Computed values

compound  space group  case  theory  result
tetragonal SnPt₄La₂Ge₃  P4̄m2, #115  119Sn Mössbauer spectroscopy  r²SCAN  δIS (Sn, rel. to CaSnO₃ or SnO₂) 1.67 mm/s; quadrupole splitting (QS) at the Sn site 1.07 mm/s; Sn-site Vzz -12.9 ×10²¹ V/m²; ηQ(Sn) 0.00
Hf8AgZn3  P4/mmm  -  r²SCAN  N(EF) 0.60 per eV per atom
tetragonal CuRh₅La₈  I4̄, #82  -  r²SCAN  shear modulus μ 15.0 GPa; Young's modulus E 41.4 GPa; ν 0.38; mass density 7.63 g/cm3; bulk modulus 57.3 GPa; universal elastic anisotropy index 0.83
tetragonal SnZn₃Au₄Ca₂  P4̄m2, #115  119Sn Mössbauer spectroscopy  r²SCAN  δIS (Sn, rel. to CaSnO₃ or SnO₂) 1.85 mm/s; quadrupole splitting (QS) at the Sn site 0.55 mm/s; Sn-site Vzz -6.59 ×10²¹ V/m²; ηQ(Sn) 0.00